Computed values

According to PBEsol, wurtzite Al0.67Sc0.33N with 16.7% La on the cation sublattice ((0001) monodomain film, in-plane biaxial strain +1%, a single quasi-random Al24Sc16La8N48 configuration) (remark: not checked against measurements) has a stiffness tensor element c11 of 197 GPa, a stiffness tensor element c12 of 121 GPa, a stiffness tensor element c13 of 111 GPa, a stiffness tensor element c33 of 169 GPa and a stiffness tensor element c44 of 73 GPa.
At the r2SCAN level, aluminum-substituted HfO2 in the polar oIII phase (Pca2_1, 12.5 cat.% dopant aggregated on neighboring cation sites, compensated by V_O on 3.12% of the O sublattice) (zero stress, Hf28Al4O62 supercell, single domain, axis 1 ∥ long axis, axis 3 ∥ P (fluorite reference)) (remark: not checked against measurements) shows a stiffness tensor element c11 of 301 GPa, a stiffness tensor element c22 of 374 GPa, a stiffness tensor element c33 of 369 GPa, a stiffness tensor element c23 of 124 GPa, a stiffness tensor element c13 of 83 GPa and a stiffness tensor element c12 of 125 GPa.